DFT results

| crystal | space group | theory | result |
|---|---|---|---|
| W3MoS8 | P-6m2 | r²SCAN+rVV10 shifted to the HSE06 gap | zero-frequency electronic refractive index 3.35; high-frequency dielectric constant 11.2; real part of the complex refractive index at 589 nm 4.03; static electronic birefringence 0.733; optical anisotropy Δn (589 nm) 1.419; absorption threshold for vertical transitions at α = 1 μm⁻¹ 2.14 eV |
| ZnMoTeO6 | P21212 | r²SCAN+rVV10 shifted to the HSE06 gap | a-axis refractive index at 589 nm 2.28; real part of the refractive index for E ∥ b at 589 nm 2.36; refractive index along the c axis at 589 nm 2.12 |
| cubic nickel oxide | Fm-3m, No. 225 | r²SCAN | mean Ni spin magnetic moment including the spin polarization it induces 1.84 μB |
| V2PtGe | P4/mmm | r²SCAN | imaginary part of the dielectric constant due to interband transitions at 3 eV 15; imaginary part of the dielectric constant due to interband transitions at 5 eV 13 |